{"formula": "KNaZnIn2O5", "sg": "P3m1", "case": "wavelength: 248, thickness: 2000, diameter: 50, bias: 3, gap: HSE06, bands: semilocal", "xc": "a photodiode's simulation (drift-diffusion, with HSE06's gap and AMSET on r2SCAN's bands)", "PD bandwidth [GHz]": 6.96, "quantum efficiency η at λ = 248 nm [%]": 100, "efficiency-bandwidth product [GHz]": 6.96, "saturation photocurrent per unit area [A/cm²]": 369.3}
{"formula": "Zn3AsI3", "sg": "Pmm2", "case": "(100) face", "xc": "r2SCAN+rVV10", "surface energy γ [J m⁻²]": 0.3}
{"formula": "WSiO5", "sg": "Pnma", "case": "(301) face", "xc": "r2SCAN", "remark": "perhaps lowered by a distortion", "surface energy γ [J m⁻²]": 1.9}
{"formula": "KCuFe(PO4)2", "sg": "P21/c", "xc": "r2SCAN+U with independent particles and r2SCAN+U's gap", "polarization anisotropy of the absorption onset [eV]": 0.01, "IPA optical dielectric constant": 3.53, "linear absorption coefficient at a wavelength of 589 nm [per μm]": 2.70, "maximum theoretical power conversion efficiency (PCE) of a solar absorber layer 30 nm thick [%]": 6.1}